{"compound": "As2Se3", "space_group": "C2/m, monoclinic", "system": "Nb_As center, 4i Wyckoff site, 6 Se neighbours, mean distance 2.68 Å", "method": "HSE06 hybrid DFT", "shortest Nb–Se separation, defect charge -1 [angstrom]": 2.44, "Δr(Nb) from the lattice site, q = -1 [angstrom]": 0.24, "shortest Nb–As separation, defect charge -2 [angstrom]": 2.57, "Δr(Nb) from the lattice site, q = -2 [angstrom]": 0.64}
{"compound": "MnCl2(10-14) surface", "system": "reaction Mn* + 2 Cl* + 2 H2(g) → Mn vacancy + MnH2(g) + 2 HCl(g) at a top Mn atom (originally bonded to 5 Cl), surface area of 1.58 nm² per cell", "method": "r²SCAN+rVV10", "remark": "this method missed its lab check on which materials etch", "ΔE_rxn per atom removed (overall reaction) [eV]": 6.53}